First-principles data

At the DFT (PBEsol) level, the (010) surface of Sb4Se3Te3 [Immm] (12.1 Å film) shows a work function Φ of 4.26 eV. At the DFT (PBEsol) level, HfFePtAl(110) surface [No. 216] (t_film = 6.6 Å) (remark: doubtful) shows a work function Φ of 4.41 eV. At the HSE06 hybrid DFT level, ordered Ba0.5Ca0.5AgZn(11-20) surface [No. 164] (t_film = 9.3 Å) shows a work function Φ of 2.95 eV. At the DFT-LDA level, the (10-10) surface of Ni2Zn2Ge [P-3m1] (13.6 Å film) shows a work function Φ of 4.57 eV. According to r2SCAN+SOC, Pt2AuZn6(001) surface [No. 12] (t_film = 15.7 Å) has a work function Φ of 3.96 eV. According to r2SCAN+D3(BJ)-ATM, SrRh2Zn2(100) surface [No. 139] (t_film = 4.3 Å) has a work function Φ of 3.35 eV. At the r2SCAN meta-GGA level, BaLa2Co(11-20) surface [No. 164] (t_film = 10.1 Å) shows a work function Φ of 2.58 eV. At the DFT-LDA level, the (100) surface of NiAl2 [I4/mmm] (6.0 Å film) shows a work function Φ of 4.63 eV. At the N12 level, the (110) surface of Fe2Ni3Cu [P4/mmm] (3.5 Å film) shows a work function Φ of 4.32 eV. At the DFT (PBEsol) level, ScWO4(010) surface [No. 65] (t_film = 13.9 Å) shows a work function Φ of 4.41 eV. At the DFT (PBEsol) level, the (10-10) surface of In2AlN3 [P-3m1] (10.9 Å film) shows a work function Φ of 5.02 eV. According to DFT (PBEsol), CuZn3Ga(010) surface [No. 63] (t_film = 11.5 Å) has a work function Φ of 4.27 eV. According to WC, BaMgAu(101) surface [No. 129] (t_film = 11.9 Å) has a work function Φ of 3.33 eV. At the HSEsol+SOC level, Y2ZrP3(100) surface [No. 139] (t_film = 5.8 Å) shows a work function Φ of 3.75 eV. At the r2SCAN meta-GGA level, Ta2W3Mo4(11-20) surface [No. 164] (t_film = 8.9 Å) shows a work function Φ of 4.62 eV. According to DFT (PBEsol), a (110)-cut slab of Ba3Zn2Ge4 (ca. 8 Å thick, in the ordered crystal's own setting, outermost Zn sites occupied by Cd) has a work function Φ of 3.00 eV.